Calculated properties

At the r2SCAN level, the (111) surface of Sc6In2O (space group Fm-3m) (20.5 Å film) shows an average nearest-neighbor distance ⟨dNN⟩ of 2.429 Å, a vertical distance between the film's topmost and bottommost nuclei of 18.21 Å and a minimum interatomic distance of 2.209 Å.
At the PBEsol level, a (100)-oriented film of Fe-Co-Pd-Ni compound Fe₂CoPdNi₂ (about 11 Å thick (on the ordered crystal's own axes), with Ir for the outermost Ni) shows an average nearest-neighbor distance ⟨dNN⟩ of 2.406 Å, a thickness t measured between outermost atomic centres of 10.05 Å and a nearest-neighbour separation between a substitutional atom and the host film of 2.458 Å.